Crystal	Space group	Method	Remark	Result
Cs2GeCl4Br2	I4/mmm	GGA-PBEsol	-	Voigt–Reuss–Hill shear modulus 6.18 GPa; aggregate Young's modulus Y (VRH) 15.62 GPa; C$_{11}$ 21.52 GPa; C$_{12}$ 5.45 GPa; C$_{13}$ 7.82 GPa
BaN2	I4/mmm	PET-OMAD-S (machine-learned potential)	-	Voigt–Reuss–Hill shear modulus 20.97 GPa; aggregate Young's modulus Y (VRH) 56.71 GPa; C$_{11}$ 76.23 GPa; C$_{12}$ 68.12 GPa; C$_{13}$ 14.12 GPa; C$_{33}$ 255.6 GPa
cubic ScZrRu$_2$	Fm$\bar{3}$m, no. 225	PET-OMAD-S (machine-learned potential)	-	Voigt–Reuss–Hill shear modulus 69.30 GPa; aggregate Young's modulus Y (VRH) 182.0 GPa; C$_{11}$ 304.1 GPa; C$_{12}$ 91.60 GPa; C$_{44}$ 51.72 GPa; Voigt-Reuss-Hill Poisson ratio ν$_{VRH}$ 0.313
cubic SnCuGe	F$\bar{4}$3m, no. 216	SOGGA	-	Voigt–Reuss–Hill shear modulus 5.91 GPa; aggregate Young's modulus Y (VRH) 17.35 GPa; C$_{11}$ 124.7 GPa; C$_{12}$ 69.40 GPa; C$_{44}$ 0.34 GPa; Voigt-Reuss-Hill Poisson ratio ν$_{VRH}$ 0.467
trigonal Pb$_5$HgSe$_3$Te$_3$	P3m1, no. 156	GFN1-xTB (tight binding)	doubtful: the cell is unstable against strain in DFT	Voigt–Reuss–Hill shear modulus 41.49 GPa; aggregate Young's modulus Y (VRH) 107.9 GPa; C$_{11}$ 136.9 GPa; C$_{12}$ 47.88 GPa; C$_{13}$ 80.02 GPa; C$_{33}$ 122.5 GPa
trigonal NaTlCu$_2$Te$_2$	P$\bar{3}$m1, no. 164	PET-OMAD-S (machine-learned potential)	-	Voigt–Reuss–Hill shear modulus 19.66 GPa; aggregate Young's modulus Y (VRH) 50.18 GPa; C$_{11}$ 100.3 GPa; C$_{12}$ 49.07 GPa; C$_{13}$ 13.42 GPa; C$_{33}$ 38.76 GPa
monoclinic Be$_2$Zn$_4$Se$_2$Te$_3$S	Cm, no. 8	PET-OMat-S (machine-learned potential)	-	Voigt–Reuss–Hill shear modulus 30.07 GPa; aggregate Young's modulus Y (VRH) 76.20 GPa; maximum zone-centre vibrational frequency of the computational cell 517.9 cm⁻¹; formation energy referenced to the P3m1 phases of BeZn$_2$SeTe$_2$ and BeZn$_2$SeS$_2$ 4.119 meV atom⁻¹; Voigt-Reuss-Hill Poisson ratio ν$_{VRH}$ 0.267; longitudinal sound velocity v$_l$ (polycrystalline) 4.355 km/s
tetragonal Al$_8$Ga	I4/mmm, no. 139	PET-MAD-S 1.6 (machine-learned potential)	-	Voigt–Reuss–Hill shear modulus 25.48 GPa; aggregate Young's modulus Y (VRH) 68.91 GPa; C$_{11}$ 115.1 GPa; C$_{12}$ 54.47 GPa; C$_{13}$ 64.25 GPa; C$_{33}$ 103.6 GPa
tetragonal Ti$_4$Cr	I4/m, no. 87	SevenNet-l3i5 (machine-learned potential)	-	Voigt–Reuss–Hill shear modulus 7.30 GPa; aggregate Young's modulus Y (VRH) 21.42 GPa; C$_{11}$ 131.2 GPa; C$_{12}$ 101.2 GPa; C$_{13}$ 90.87 GPa; C$_{33}$ 147.0 GPa
trigonal Cd$_4$Hg$_2$STe$_5$	P3m1, no. 156	GGA-PBEsol	-	Voigt–Reuss–Hill shear modulus 13.61 GPa; aggregate Young's modulus Y (VRH) 36.92 GPa; C$_{11}$ 64.64 GPa; C$_{12}$ 33.37 GPa; C$_{13}$ 29.65 GPa; C$_{33}$ 71.20 GPa
Sr3TiSn2O9	P-3m1	rigid-ion Morse (force field)	-	Voigt–Reuss–Hill shear modulus 92.36 GPa; aggregate Young's modulus Y (VRH) 232.2 GPa; C$_{11}$ 285.9 GPa; C$_{12}$ 98.86 GPa; C$_{13}$ 93.24 GPa; C$_{33}$ 291.6 GPa
LaY3Sb2Se2	Pm	PET-OMat-S (machine-learned potential)	-	Voigt–Reuss–Hill shear modulus 33.35 GPa; aggregate Young's modulus Y (VRH) 85.26 GPa; maximum zone-centre vibrational frequency of the computational cell 179.0 cm⁻¹; formation energy referenced to the R$\bar{3}$m phases of La$_2$SbSe and Y$_2$SbSe 5.960 meV atom⁻¹; Voigt-Reuss-Hill Poisson ratio ν$_{VRH}$ 0.278; longitudinal sound velocity v$_l$ (polycrystalline) 4.268 km/s
tetragonal Pd$_2$PtAg	P4/mmm, no. 123	SevenNet-0 (machine-learned potential)	-	Voigt–Reuss–Hill shear modulus 45.67 GPa; aggregate Young's modulus Y (VRH) 125.0 GPa; C$_{11}$ 253.2 GPa; C$_{12}$ 82.78 GPa; C$_{13}$ 139.2 GPa; C$_{33}$ 191.8 GPa
ZnIn2Se4	P-42m	PET-OMat-S (machine-learned potential)	-	Voigt–Reuss–Hill shear modulus 18.21 GPa; aggregate Young's modulus Y (VRH) 46.35 GPa; C$_{11}$ 48.78 GPa; C$_{12}$ 26.40 GPa; C$_{13}$ 27.15 GPa; C$_{33}$ 46.93 GPa
orthorhombic La$_2$S$_2$Se	Immm, no. 71	PET-OMat-S+D3(BJ) (machine-learned potential)	-	Voigt–Reuss–Hill shear modulus 13.47 GPa; aggregate Young's modulus Y (VRH) 37.04 GPa; Voigt-Reuss-Hill Poisson ratio ν$_{VRH}$ 0.375; longitudinal sound velocity v$_l$ (polycrystalline) 3.953 km/s; v$_t$ (polycrystal) 1.767 km/s; Debye temperature from elastic constants 186.1 K
tetragonal In$_4$PAs$_2$Sb	I$\bar{4}$, no. 82	PET-OMAD-S (machine-learned potential)	-	Voigt–Reuss–Hill shear modulus 24.66 GPa; aggregate Young's modulus Y (VRH) 64.00 GPa; C$_{11}$ 73.87 GPa; C$_{12}$ 42.58 GPa; C$_{13}$ 41.87 GPa; C$_{33}$ 73.85 GPa
Fe2GaC	C2/m	PET-OMat-S (machine-learned potential)	not the ground state	Voigt–Reuss–Hill shear modulus 57.39 GPa; aggregate Young's modulus Y (VRH) 153.4 GPa; Voigt-Reuss-Hill Poisson ratio ν$_{VRH}$ 0.337; longitudinal sound velocity v$_l$ (polycrystalline) 5.583 km/s; v$_t$ (polycrystal) 2.771 km/s; Debye temperature from elastic constants 419.6 K
tetragonal MgHg$_4$O$_5$	I$\bar{4}$, no. 82	MACE-MPA-0 (machine-learned potential)	doubtful: the cell is unstable against strain in DFT	Voigt–Reuss–Hill shear modulus 14.44 GPa; aggregate Young's modulus Y (VRH) 41.17 GPa; C$_{11}$ 107.9 GPa; C$_{12}$ 81.36 GPa; C$_{13}$ 88.61 GPa; C$_{33}$ 102.0 GPa
monoclinic CaNbSbO$_6$	Cm, no. 8	GGA-PBEsol	-	Voigt–Reuss–Hill shear modulus 47.13 GPa; aggregate Young's modulus Y (VRH) 120.8 GPa; Voigt-Reuss-Hill Poisson ratio ν$_{VRH}$ 0.282; longitudinal sound velocity v$_l$ (polycrystalline) 5.750 km/s; v$_t$ (polycrystal) 3.169 km/s
AgCuIn2Se4	I-42m	GGA-PBEsol	-	Voigt–Reuss–Hill shear modulus 18.24 GPa; aggregate Young's modulus Y (VRH) 49.61 GPa; C$_{11}$ 73.90 GPa; C$_{12}$ 52.87 GPa; C$_{13}$ 51.34 GPa; C$_{33}$ 71.74 GPa
AgCuAl2	I-4m2	PET-OMat-S (machine-learned potential)	-	Voigt–Reuss–Hill shear modulus 14.01 GPa; aggregate Young's modulus Y (VRH) 39.93 GPa; Voigt-Reuss-Hill Poisson ratio ν$_{VRH}$ 0.425; longitudinal sound velocity v$_l$ (polycrystalline) 4.169 km/s; v$_t$ (polycrystal) 1.509 km/s; Debye temperature from elastic constants 206.0 K
trigonal CsLiSnBr$_6$	P312, no. 149	MACE-MPA-0+D3(BJ) (machine-learned potential)	-	Voigt–Reuss–Hill shear modulus 4.07 GPa; aggregate Young's modulus Y (VRH) 10.84 GPa; C$_{11}$ 21.42 GPa; C$_{12}$ 9.07 GPa; C$_{13}$ 6.95 GPa; C$_{33}$ 12.04 GPa
orthorhombic Ga$_2$SeTe$_2$	Imm2, no. 44	MACE-MPA-0 (machine-learned potential)	-	Voigt–Reuss–Hill shear modulus 16.65 GPa; aggregate Young's modulus Y (VRH) 41.41 GPa; Voigt-Reuss-Hill Poisson ratio ν$_{VRH}$ 0.244; longitudinal sound velocity v$_l$ (polycrystalline) 3.099 km/s; v$_t$ (polycrystal) 1.804 km/s; Debye temperature from elastic constants 190.2 K
Sc3RhNi2	P4/mmm	MACE-MPA-0 (machine-learned potential)	-	Voigt–Reuss–Hill shear modulus 46.82 GPa; aggregate Young's modulus Y (VRH) 123.7 GPa; C$_{11}$ 190.2 GPa; C$_{12}$ 76.95 GPa; C$_{13}$ 78.87 GPa; C$_{33}$ 186.6 GPa